{"formula": "Ba2CuScO4", "sg": "P4/mmm", "case": "(210) surface", "xc": "r2SCAN meta-GGA", "surface energy σ [J/m2]": 1.00}
{"formula": "TlCu2Te2", "sg": "I4/mmm", "case": "(107) surface", "xc": "r2SCAN+rVV10", "surface energy σ [J/m2]": 0.42}